DFT results

DFT-PBE run on ordered Ga0.5Al0.5 (space group R-3m, No. 166) finished: volume = 17 Å³/atom
MACE-MPA-0 (machine-learned potential) run on Zn2SnGeO6 (space group R3), +1.6% biaxial strain in the (0001) plane finished: volume = 11 Å³/atom
DFT-r2SCAN run on W2SSe3, sheet (remark: doubtful) finished: electron affinity = 3.9 eV
HSE06@PBE run on CsBiF4 (space group R-3m), at 3 GPa finished: computed smallest direct gap = 6.085 eV
SevenNet-l3i5 (machine-learned potential) run on In2GaAlS6 (space group P-6m2, No. 187) finished: formation energy = -0.6 eV/atom
PET-OMat-S (machine-learned potential) run on LiGaTe2 (space group R3m) finished: lowest optical phonon at the zone centre (negative if imaginary) = 32.88 cm⁻¹
r2SCAN+rVV10 run on Pb2SnTiO6 (space group R3m, No. 160) finished: hole mass (harmonic mean over directions) = 0.766 m_e
RPBE run on Ag2AuSn (space group Pmm2, No. 25) finished: volume = 21 Å³/atom
DFT-PBEsol run on Ti2NbWCo8 (space group Pmm2, No. 25), biaxial ε∥ = +1%, (010) plane (remark: doubtful) finished: energy relative to the unstrained cell = 3.011 meV/atom
DFT-PBE run on Ba4GeBr4 (space group P-43m, No. 215) (remark: doubtful: the gap is so narrow that the bands may be crossed or inverted) finished: computed band gap = 0.1 eV
DFT-PBEsol run on HTT La2NiO4 finished: magnetic moment = 0.1 μB/atom
MACE-MPA-0 (machine-learned potential) run on BaSrTi2O6 (BST 50/50) (space group P4mm, No. 99) finished: volume = 13 Å³/atom
DFT-r2SCAN run on NbCoSi (space group P-62m, No. 189), strained +1.12% in shear between [0001] and [1-100] finished: mean distance to the nearest neighbour = 2.430 Å, shortest distance from Si to its first shell of neighbours = 2.354 Å, longest distance from Si to its first shell of neighbours = 2.605 Å
DFT-PBEsol run on cubic perovskite caesium lead bromide, biaxial ε∥ = -1.5%, (111) plane (remark: without LO-TO splitting) finished: highest zone-center phonon = 109 cm-1
DFT-PBEsol run on NaSnN (space group P63mc, No. 186), uniaxially strained by -3% along [0001] finished: lowest optical phonon at the zone centre (negative if imaginary) = 43.49 cm⁻¹, mean electronic relative permittivity = 8.370, long-wavelength refractive index (mean over directions) = 2.893
DFT-HSE06 run on ordered RuSi0.25Ge0.75 (space group R3, No. 146), keeping the Co4SiGe3 lattice (remark: doubtful: the step to a band edge, which was taken from another method's bands, may not hold here) finished: computed smallest direct gap = 0.659 eV